Crystal  Symmetry  Functional  Result
Cs2KAlH6  Fm-3m, no. 225  HSE  theoretical bandgap 3.95 eV
K2NbBr6 (potassium hexabromoniobate(IV))  P2_1/c, no. 14  r²SCAN+rVV10  saturation magnetic polarisation J_s 0.041 T
Bi2CrSe4Cl  C2/m  r²SCAN+rVV10  mean Bi Bader volume 23.0 Å3; mean Cr Bader volume 11.1 Å3; mean Se Bader volume 27.8 Å3; mean Cl Bader volume 27.3 Å3
CrRh2Pt8  C2/m, no. 12  r²SCAN  μ_Cr -3.01 μB; μ_Rh 0.88 μB
Cs2Li3I5  C2/m  r²SCAN+rVV10  density of states effective mass for electrons 0.56 m0; effective density of states at the conduction band edge at 300 K 1.1e+19 cm^-3; energy distance from the lowest conduction band to the next 0.50 eV; effective mass of holes 1.3 m0; hole density-of-states effective mass 1.6 m0; VB effective density of states at 300 K 5.3e+19 cm^-3
YCuP  P-6m2, no. 187  r²SCAN  maximum ρλ over the transport axes 16.1 ×10⁻¹⁶ Ω m²
K2V2O5  C2/m, no. 12  HSE  highest V on-site moment magnitude within atom-centered spheres 0.70 μB
SrNiIO6  C2  r²SCAN  incompressibility 103 GPa